{"compound": "V4Cr3", "space_group": "Cm, #8", "method": "PBEsol", "lowest optical phonon at the zone centre (negative if imaginary) [cm⁻¹]": 149.8}
{"compound": "SrAg2S2", "space_group": "P-3m1", "method": "HISS+SOC", "calculated band gap [eV]": 2.3}
{"compound": "BaCuBi", "space_group": "P-6m2, #187", "method": "vdW-DF2", "density of states within about 0.4 eV of the Fermi level [states/eV per atom]": 0.305}
{"compound": "Ru5Pt7", "space_group": "Cm", "system": "neutral Pt vacancy (site 1 of 7), 36-atom cell", "method": "HSE12", "density of states within about 0.4 eV of the Fermi level [states/eV per atom]": 0.620}